First-principles data

Pb substituting for Al in SrScPd2Al (I-4m2) (1 in 5) was studied in r2SCAN meta-GGA, where its substitutional energy equals 0.37 eV.
Within PET-OMat-S (machine-learned potential), a substitutional Se impurity at the N site (next to 3 Be and 1 P) in orthorhombic Be2PN3 (Cmc21) (sublattice concentration 1/18) is found to have a substitutional energy of 5.19 eV.
A substitutional Al impurity at the Fe site (next to 4 Fe, 2 Pd and 6 Pt) in monoclinic Fe5Pt4Pd (P2/m) (sublattice concentration 1/20) was studied in HSE06 hybrid DFT (remark: doubtful: the cell isn't fully relaxed), where its substitutional energy equals -1.43 eV.
Hg substituting for In (site 3 of 3) in In6AlPSb6 (P1) (1 in 12) was studied in PET-OMat-S (machine-learned potential), where its substitutional energy equals 0.68 eV.
A substitutional Y impurity at the Cd site in chalcopyrite cadmium germanium arsenide (I-42d) (sublattice concentration 1/10) was studied in DFT-LDA (remark: doubtful: it includes the strain energy of another functional's geometry), where its substitutional energy equals -0.64 eV.
Within optB88-vdW, In substituting for Ge in La2Rh3Ge (R-3m) (1 in 4) (remark: doubtful: it includes the strain energy of another functional's geometry) is found to have a substitutional energy of 0.51 eV.
Within HSE06 hybrid DFT, a substitutional Ta impurity at the Ti site in L12 titanium trialuminide (Pm-3m) (sublattice concentration 1/8) (remark: doubtful) is found to have a substitutional energy of 0.85 eV.
Within HSE06 hybrid DFT, a substitutional Fe impurity at the Co site (site 3 of 4) in tetragonal Ta2MoCo9 (P4/mmm) (sublattice concentration 1/36) is found to have a substitutional energy of 0.78 eV.
Within r2SCAN meta-GGA, a substitutional Ge impurity at the Mn site in tetragonal CuMn2S4 (I41/amd) (sublattice concentration 1/8) is found to have a substitutional energy of 1.66 eV.
Within r2SCAN+D3(BJ), a substitutional Se impurity at the Si site (site 1 of 2) in orthorhombic B3Si (Imma) (sublattice concentration 1/16) is found to have a substitutional energy of 0.41 eV.
A substitutional Cd impurity at the Zn site in tetragonal Mg2HgZnTe4 (P-4m2) (sublattice concentration 1/4) was studied in SevenNet-l3i5 (machine-learned potential), where its substitutional energy equals -0.03 eV.
Within PET-OMAD-S (machine-learned potential), W substituting for Mo (next to 2 Mo, 5 Se and 1 Te) in Mo2Se3Te (Pm) (1 in 8) (remark: doubtful: it includes the strain energy of another functional's geometry) is found to have a substitutional energy of 0.34 eV.
Within MACE-MPA-0 (machine-learned potential), a substitutional Cu impurity at the Ag site (site 2 of 2) in tetragonal Ag3SnSe4 (I-42m) (sublattice concentration 1/12) is found to have a substitutional energy of -0.22 eV.
Within MACE-MPA-0 (machine-learned potential), Si substituting for C (site 3 of 3) in TaNb5C6 (P-3m1) (1 in 24) is found to have a substitutional energy of 2.19 eV.
Within DFT (PBEsol), Be substituting for Ga (site 4 of 7) in Ga7P3As4 (Imm2) (1 in 14) is found to have a substitutional energy of 0.77 eV.
Within r2SCAN meta-GGA, a substitutional Fe impurity at the Mn site in orthorhombic SrCaMnSe3 (Cmcm) (sublattice concentration 1/6) (remark: not the ground state) is found to have a substitutional energy of 1.30 eV.
Ta substituting for W in WMn2Si (Fm-3m) (1 in 8) was studied in DFT (PBEsol), where its substitutional energy equals -0.51 eV.
Within SevenNet-0 (machine-learned potential), Sb substituting for P (4-fold site) in ThCo2P2 (P4/nmm) (1 in 12) is found to have a substitutional energy of 1.92 eV.
Within optPBE-vdW, a substitutional Si impurity at the Al site in rhombohedral Sc2VAlO6 (R3) (sublattice concentration 1/4) (remark: doubtful: it includes the strain energy of another functional's geometry) is found to have a substitutional energy of 1.97 eV.
A substitutional Al impurity at the Cd site in trigonal Na2CdSTe (P3m1) (sublattice concentration 1/9) was studied in PET-OMAD-S (machine-learned potential), where its substitutional energy equals -0.18 eV.
A substitutional Cl impurity at the S site (site 1 of 2) in orthorhombic BaSr2S3 (Immm) (sublattice concentration 1/15) was studied in HSE06 hybrid DFT, where its substitutional energy equals 0.78 eV.
Sb substituting for Te in stannite Cu2HgSiTe4 (I-42m) (1 in 16) was studied in MS0 (remark: doubtful: it includes the strain energy of another functional's geometry), where its substitutional energy equals 0.67 eV.
A substitutional Ga impurity at the Zn site (9-fold site) in orthorhombic LaRh2Zn5 (Immm) (sublattice concentration 1/20) was studied in PET-MAD-S 1.6 (machine-learned potential), where its substitutional energy equals -0.42 eV.
A substitutional Al impurity at the vanadium site in L12 VCo3 (sublattice concentration 1/8) was studied in r2SCAN+rVV10, where its substitutional energy equals -0.09 eV.
A substitutional Zn impurity at the In site in monoclinic InBiO4 (P2/c) (sublattice concentration 1/4) was studied in rev-vdW-DF2 (remark: doubtful: it includes the strain energy of another functional's geometry), where its substitutional energy equals 2.54 eV.
Ag substituting for Pb in Ca5Pb3 (P63/mcm) (1 in 12) was studied in DFT-LDA (remark: doubtful), where its substitutional energy equals 0.89 eV.
Within PET-MAD-S 1.6 (machine-learned potential), Sb substituting for Si in Ir2Si (Pnma) (1 in 8) is found to have a substitutional energy of 2.60 eV.
A substitutional Ge impurity at the Al site (site 2 of 3) in monoclinic ordered Ga0.625Al0.375Sb (Cm) (sublattice concentration 1/6) was studied in r2SCAN+SOC (remark: doubtful: it includes the strain energy of another functional's geometry), where its substitutional energy equals 1.29 eV.
Within HSE06 hybrid DFT, a substitutional Ga impurity at the Rh site in tetragonal Ti2Rh (I4/mmm) (sublattice concentration 1/9) is found to have a substitutional energy of 1.68 eV.
Cd substituting for Sn in NiCuSn4 (P4/mmm) (1 in 16) was studied in WC (remark: doubtful: it includes the strain energy of another functional's geometry), where its substitutional energy equals -0.10 eV.
Within DFT (PBEsol), a substitutional Cr impurity at the Al site in Ti2AlC MAX phase (sublattice concentration 1/8) is found to have a substitutional energy of 2.44 eV.
A substitutional Cd impurity at the Ag site in chalcopyrite silver aluminium selenide (sublattice concentration 1/10) was studied in DFT (PBEsol), where its substitutional energy equals 0.60 eV.